Computed values

With r2SCAN, we obtain for TaSiC2 [Pmm2] a density of states within about 0.2 eV of the Fermi energy of 0.303 states/eV per atom and an average Fermi velocity of 4.167 10⁵ m/s.